With PBEsol ΔSCF on HSE06 geometries, we obtain for an O atom (bonded to 1 Si at 1.71 Å and 2 Hf at 2.08 to 2.12 Å; 2.0 Å from the defect's centre; 0.1 Å into the monoclinic HfO2 from the interface) at an O vacancy (charge -1; spin moment 1 μB; 0.2 Å into the monoclinic HfO2 from the interface) in a stack of monoclinic HfO2(001) slab supported on non-crystalline SiO2 (remark: atoms' shifts narrowly missed their lab check; one small model of the interface; the mean of any spin-split line) a core-level O 1s binding-energy shift (relative to the mean line inside the monoclinic HfO2 without the defect) of -0.12 eV.
With r²SCAN ΔSCF on HSE06 geometries, we obtain for an O atom (bonded to 1 H at 0.99 Å, 1 Ga at 1.88 Å and 1 In at 2.23 Å; bonded to the added H; 3.8 Å into the amorphous InGaZnO4 from the interface) at interstitial H (charge +1; 4.7 Å into the amorphous InGaZnO4 from the interface) in a stack of amorphous Al2O3 film on amorphous InGaZnO4 (remark: atoms' shifts narrowly missed their lab check; one small model of the interface; includes a wider rearrangement of the stack; not converged with the cell's size) a core-level O 1s binding-energy shift (relative to the same atom without the defect) of 1.68 eV.
With PBEsol ΔSCF on r²SCAN+rVV10 geometries, we obtain for an O atom (bonded to N) of intact adsorbed N2O on amorphous HfO2 with 6.7 OH per nm² (coverage 0.84 per nm²) (remark: not checked against measurements; one small patch, and a learned potential made the glass; less sure, as electrons probably drifted into a level that the hole pulls down) a core-level O 1s binding-energy shift (relative to O bonded to N in gaseous N2O) of -1.80 eV.
Calculations on an O atom (neighbours Ga at 1.87 Å (which has 4 O), In at 2.21 Å (5 O), In at 2.34 Å (5 O), In at 2.52 Å (6 O); 2.53 Å from the defect) at an O vacancy holding one H (charge +1; as H on metal; the missing O was bonded to 2 In, 1 Ga and 1 Zn; nearest metals Zn at 2.0 Å, In at 2.1 Å, Ga at 2.3 Å, In at 2.5 Å and Zn at 3.2 Å) in amorphous In-Ga-Zn oxide (In:Ga:Zn = 3:1:2) with HSE06 ΔSCF on r²SCAN geometries (remark: not checked against measurements; a learned potential made the glass; without the cell's charged background, about 0.2 eV higher per unit of positive charge) yield a core-level O 1s binding-energy shift (relative to its element's mean in the defect-free film) of 0.40 eV.
Calculations on an O atom (bonded to 1 H at 0.99 Å, 1 Si at 1.67 Å and 1 Ti at 2.19 Å; bonded to the added H; 2.1 Å into the amorphous SiO2 from the electrode's outer plane) at interstitial H (2.3 Å into the amorphous SiO2 from the electrode's outer plane) in a stack of a-HfO2/a-SiO2 MIM structure (TiN(001) electrodes, added O dose of 1.7 × 10¹⁴ atoms/cm²) with PBEsol ΔSCF on r²SCAN geometries (remark: atoms' shifts narrowly missed their lab check; one small model of the interface) yield a core-level O 1s binding-energy shift (relative to the same atom without the defect) of 2.45 eV, an initial-state part of the O 1s shift (relative to the same atom without the defect) of 1.34 eV and a final-state (screening) part of the O 1s shift (relative to the same atom without the defect) of 1.11 eV.
Calculations on an O atom (neighbours Zn at 1.95 Å (which has 4 O), Zn at 1.97 Å (3 O), Zn at 2.00 Å (4 O), In at 2.30 Å (5 O); 1.88 Å from the defect) at an O vacancy (charge +2; the missing O was bonded to 1 In and 3 Zn; nearest metals In at 2.0 Å, Zn at 2.4 Å, Zn at 2.4 Å, Zn at 2.5 Å and Zn at 3.1 Å) in amorphous In-Ga-Zn oxide (In:Ga:Zn = 1:1:4) with LAK ΔSCF on r²SCAN geometries (remark: not checked against measurements; a learned potential made the glass; without the cell's charged background, about 0.2 eV higher per unit of positive charge) yield a core-level O 1s binding-energy shift (relative to its element's mean in the defect-free film) of 0.59 eV.
With HSE06 ΔSCF on r²SCAN geometries, we obtain for a Si-site vacancy neighboring an O-on-N antisite defect in sinoite (disilicon dinitride oxide) (charge -1, atom: O with 2 Si at 1.62 to 1.63 Å, part of the defect) (remark: such values missed their lab check) a core-level O 1s binding-energy shift (relative to the perfect crystal) of -0.28 eV.
Calculations on an O atom (neighbours Ga at 1.80 Å (which has 5 O), Zn at 2.03 Å (5 O), In at 2.11 Å (6 O)) in amorphous multicomponent oxide with In, Ga and Zn cations in a mole ratio of 3:2:1 (quenched sample no. 2, free of defects) with HSE06 ΔSCF on r²SCAN geometries (remark: not checked against measurements; a learned potential made the glass) yield a core-level O 1s binding-energy shift (relative to its element's mean in the defect-free film) of -0.77 eV.
Calculations on an O atom (bonded to H and C, and to Zn of the surface; donating an H bond to O) of intact adsorbed iPrOH on bare, unpassivated amorphous InGaZnO4 (at a coverage of 0.86/nm²) with r²SCAN ΔSCF on r²SCAN+rVV10 geometries (remark: not checked against measurements; one small patch, and a learned potential made the glass) yield a core-level O 1s binding-energy shift (relative to O bonded to H and C in gaseous iPrOH) of 0.20 eV, an initial-state part of the O 1s shift (relative to O bonded to H and C in gaseous iPrOH) of 2.21 eV and a final-state (screening) part of the O 1s shift (relative to O bonded to H and C in gaseous iPrOH) of -2.01 eV.
With HSE06 ΔSCF on r²SCAN geometries, we obtain for the O atom (of those within 4 Å) whose 1s level changes most at interstitial H (charge -1) in amorphous multicomponent oxide with In, Ga and Zn cations in a mole ratio of 4:1:1 (remark: not checked against measurements; a learned potential made the glass; without the cell's charged background, about 0.2 eV higher per unit of positive charge; some sites aren't minima in HSE06; some sites include a lasting rearrangement of the glass; most sites probably have a lower form) a core-level O 1s binding-energy shift (relative to its element's mean in the defect-free film, mean over 16 sites) of -0.37 eV, a core-level O 1s binding-energy shift (relative to its element's mean in the defect-free film, lowest of 16 sites) of -1.08 eV, a core-level O 1s binding-energy shift (relative to its element's mean in the defect-free film, highest of 16 sites) of 0.34 eV, a core-level O 1s binding-energy shift (relative to its element's mean in the defect-free film, mean over the 3 sites where it's bonded to 2 In and 1 Zn) of -0.77 eV and a core-level O 1s binding-energy shift (relative to its element's mean in the defect-free film, mean over the 3 sites where it's bonded to 4 In) of -0.11 eV.
Calculations on N on O's site next to interstitial H in bixbyite In2O3 in Ia-3 (charge 0, atom: O with 4 In at 2.11 to 2.28 Å, 2.8 Å from the defect) with r²SCAN ΔSCF (remark: such values missed their lab check) yield a core-level O 1s binding-energy shift (relative to the perfect crystal) of -0.20 eV, an initial-state part of the O 1s shift (relative to the perfect crystal) of -0.18 eV and a final-state (screening) part of the O 1s shift (relative to the perfect crystal) of -0.02 eV.
Calculations on an O atom (in a molecule with no bond to the surface; bonded to C and Si; accepting an H bond from O; one of 2 alike) of intact adsorbed Si(nPr)(OMe)3 on amorphous SiO2 surface at a coverage of 4.1 OH per nm² (at a coverage of 0.69/nm²) with PBEsol ΔSCF on r²SCAN+rVV10 geometries (remark: not checked against measurements; one small patch, and a learned potential made the glass; the surface is metastable, as it has a lower form) yield a core-level O 1s binding-energy shift (relative to O bonded to C and Si in gaseous Si(nPr)(OMe)3) of 0.32 eV.
Calculations on an O atom (bonded to 2 Si at 1.62 to 1.63 Å with an angle of 129°; 3.4 Å from the defect's centre; 2.0 Å into the amorphous SiO2 from the interface) at a Si dangling bond (backed by three Si) with added F (charge 0; 0.6 Å into the Si from the interface) in a stack of crystalline Si(001) with a nitrided SiO2 overlayer with r²SCAN ΔSCF on HSE06 geometries (remark: atoms' shifts narrowly missed their lab check; one small model of the interface) yield a core-level O 1s binding-energy shift (relative to the mean line inside the amorphous SiO2 without the defect) of -0.29 eV.
With HSE06 ΔSCF on r²SCAN geometries, we obtain for an O atom (neighbours In at 2.14 Å (which has 6 O), In at 2.16 Å (6 O), In at 2.17 Å (6 O); 3.02 Å from the defect) at interstitial H (charge -1; as H on metal; nearest metals Zn at 1.7 Å, In at 1.8 Å, In at 3.1 Å, Zn at 3.1 Å and In at 3.3 Å) in amorphous indium zinc oxide with an atomic In:Zn ratio of 1:1 (remark: not checked against measurements; a learned potential made the glass; usually not the lowest form at this charge; includes a lasting rearrangement of the glass; without the cell's charged background, about 0.2 eV higher per unit of positive charge) a core-level O 1s binding-energy shift (relative to its element's mean in the defect-free film) of -0.83 eV.
Calculations on a Be atom occupying an Al lattice site in alpha-aluminum oxide (charge -1, atom: O with 1 Be at 1.63 Å and 3 Al at 1.85 to 1.97 Å, 1.6 Å from the defect) with r²SCAN ΔSCF (remark: such values missed their lab check) yield a core-level O 1s binding-energy shift (relative to the perfect crystal) of -0.34 eV, an initial-state part of the O 1s shift (relative to the perfect crystal) of -0.36 eV and a final-state (screening) part of the O 1s shift (relative to the perfect crystal) of 0.02 eV.
With HSE06 ΔSCF, we obtain for the mean line of the regular O atoms inside the amorphous SiO2 on the channel's lower face in a stack of HfO2/SiO2 on Si(001) (model 2) (remark: one small model of the interface; includes this model's interface dipole) a core-level O 1s binding-energy shift (relative to the mean line inside the amorphous SiO2 on the channel's upper face) of -0.40 eV.